| Crystal | Space group | Functional | Formation energy per atom [eV per atom] |
|---|---|---|---|
| Mn3TaTi2 | P4/mmm, tetragonal | r²SCAN | -0.1 |